Computed values

Compound; Space group; System; Functional; Remark; Result
TaMnB₄; P6/mmm; -; DFT (r2SCAN); -; "DOS within ~0.4 eV of EF 0.267 states/eV per atom; largest atomic spin magnetic moment 2.907 Bohr magnetons"
Ag₉Ga₂Sn; P4/mmm; neutral Ag vacancy (site 4 of 4), 24-atom simulation cell; DFT (r2SCAN); doubtful; DOS within ~0.4 eV of EF 0.345 states/eV per atom